Computed values

La4Hg3Ga (R-3m) was studied in PBEsol, where its elastic constant C33 equals 94.53 GPa, its elastic constant C44 equals 12.88 GPa, its Poisson's ratio (Hill average) equals 0.371, its longitudinal speed of sound in a polycrystal equals 2.929 km/s, its transverse speed of sound in a polycrystal equals 1.325 km/s and its elastic Debye temperature equals 147.1 K. Within r2SCAN, NaC2O2 (C2/m) is found to have a lowest optical phonon at the zone centre (negative if imaginary) of 82.96 cm⁻¹, a mean electronic relative permittivity of 2.629 and a long-wavelength refractive index (mean over directions) of 1.621. MgGa5 (R32) was studied in PBEsol, where its calculated band gap equals 0.0 eV. Within rVV10, TiNb3S8 (R3m) is found to have a net moment of 0.1 μB/atom. PtRu3 (Pm-3m) was studied in mBEEF, where its volume equals 14 Å³/atom. Within r2SCAN, HgMg5S4Te2 (R3) is found to have a lowest optical phonon at the zone centre (negative if imaginary) of 40.74 cm⁻¹. MgHg3SeTe3 (R3m) (+0.8% biaxial strain in the (0001) plane) was studied in PET-OMat-S (machine-learned potential), where its energy relative to the unstrained cell equals 0.876 meV/atom and its mean in-plane stress, positive in tension equals 0.512 GPa. CsZnAs (P4/nmm) was studied in LMBJ (remark: doubtful), where its hole mass (harmonic mean over directions) equals 0.437 m_e. BeCd4SeTe4 (R3m) was studied in r2SCAN, where its calculated smallest direct gap equals 1.078 eV. HgZn4S5 (I-4m2) was studied in r²SCAN+D4, where its lowest optical phonon at the zone centre (negative if imaginary) equals 25.37 cm⁻¹, its mean electronic relative permittivity equals 6.012 and its long-wavelength refractive index (mean over directions) equals 2.452. Within r2SCAN, LiFeCl6 (P-1) (cell parameters taken from LiRuCl6) is found to have a net moment of 0.0 μB/atom. hexagonal Mn3Ge (uniaxially strained by -2.25% along [0001]) was studied in r2SCAN (remark: without LO-TO splitting), where its top optical phonon equals 274 cm-1. Hf4V3MoGa4 (I-42m) was studied in PET-OMat-S (machine-learned potential), where its volume equals 17 Å³/atom. Cs2CaCd2S4 (C2/m) (uniaxially strained by +2.4% along [100]) was studied in HSE06, where its calculated smallest direct gap equals 3.005 eV. Nb2Ta3 (C2/m) was studied in BLYP, where its density of states within about 0.2 eV of the Fermi level equals 1.518 states/eV per atom. Within r2SCAN, CrNi2Ag (P4/mmm) is found to have a density of states within about 0.2 eV of the Fermi level of 0.850 states/eV per atom and a mean Fermi velocity of 3.366 10⁵ m/s.